Ba2LaCu3O7 in Pmmm (-1% isotropic strain within the (001) plane) was studied in r²SCAN (remark: doubtful), where its energy relative to the unstrained cell equals 2.746 meV/atom.